InAl(BO3)2 in R-3; r2SCAN; root-mean-square displacement of In along one axis at 298 K 0.059 Å; root-mean-square displacement of Al along one axis at 298 K 0.058 Å; root-mean-square displacement of B along one axis at 298 K 0.062 Å; root-mean-square displacement of O along one axis at 298 K 0.067 Å
K2Ge(IO3)6 in R-3; r2SCAN; root-mean-square displacement of K along one axis at 298 K 0.138 Å; root-mean-square displacement of Ge along one axis at 298 K 0.089 Å; root-mean-square displacement of I along one axis at 298 K 0.091 Å; root-mean-square displacement of O along one axis at 298 K 0.121 Å
Ca2P2S6 in P21/c; r2SCAN; root-mean-square displacement of Ca along one axis at 298 K 0.124 Å; root-mean-square displacement of P along one axis at 298 K 0.095 Å; root-mean-square displacement of S along one axis at 298 K 0.113 Å
Ir$_3$Si in I4/mcm, No. 140; r2SCAN; root-mean-square displacement of Ir along one axis at 298 K 0.055 Å; root-mean-square displacement of Si along one axis at 298 K 0.076 Å
Ba$_3$Cu$_2$Zn$_2$As$_4$ in P-3m1, No. 164; r2SCAN+rVV10; root-mean-square displacement of Ba along one axis at 298 K 0.094 Å; root-mean-square displacement of Cu along one axis at 298 K 0.099 Å; root-mean-square displacement of Zn along one axis at 298 K 0.107 Å; root-mean-square displacement of As along one axis at 298 K 0.089 Å
Sr$_2$SiSe$_2$S$_2$ in P2$_1$/m, No. 11; r2SCAN+rVV10; root-mean-square displacement of Sr along one axis at 298 K 0.117 Å; root-mean-square displacement of Si along one axis at 298 K 0.096 Å; root-mean-square displacement of Se along one axis at 298 K 0.125 Å; root-mean-square displacement of S along one axis at 298 K 0.107 Å
Zn$_3$MnSe$_4$ in P-43m, No. 215; r2SCAN; root-mean-square displacement of Zn along one axis at 298 K 0.122 Å; root-mean-square displacement of Mn along one axis at 298 K 0.106 Å; root-mean-square displacement of Se along one axis at 298 K 0.107 Å
V7S8 in P-1; r2SCAN; root-mean-square displacement of V along one axis at 298 K 0.075 Å; root-mean-square displacement of S along one axis at 298 K 0.073 Å
AlTiN$_2$ in P4/mmm, No. 123; r2SCAN; root-mean-square displacement of Al along one axis at 298 K 0.062 Å; root-mean-square displacement of Ti along one axis at 298 K 0.053 Å; root-mean-square displacement of N along one axis at 298 K 0.057 Å
Ru2O3F3 in R-3; r2SCAN; root-mean-square displacement of Ru along one axis at 298 K 0.060 Å; root-mean-square displacement of O along one axis at 298 K 0.088 Å; root-mean-square displacement of F along one axis at 298 K 0.098 Å
Ba$_5$AuI$_5$ in C2/m, No. 12; r2SCAN+rVV10; root-mean-square displacement of Ba along one axis at 298 K 0.151 Å; root-mean-square displacement of Au along one axis at 298 K 0.149 Å; root-mean-square displacement of I along one axis at 298 K 0.205 Å
Mg2TeS in I-42d; r2SCAN+rVV10; root-mean-square displacement of Mg along one axis at 298 K 0.125 Å; root-mean-square displacement of Te along one axis at 298 K 0.119 Å; root-mean-square displacement of S along one axis at 298 K 0.112 Å